Compound; Space group; Case; Theory; Result
tetragonal Pb5C4Ge; No. 119; +0.5% biaxial strain in the (001) plane; r²SCAN; "lattice parameter along the a axis 3.863 Å; c-axis lattice parameter 28.51 Å; mass density 9.029 g/cm³; nearest-neighbor distance averaged over all atoms 2.364 Å; shortest C–neighbor distance in the first coordination shell 2.320 Å; distance from carbon to the furthest atom in its first coordination sphere 2.345 Å"
Pb6CdSe7; I4/mmm; -; r²SCAN; mean atomic volume 28.7 A^3/atom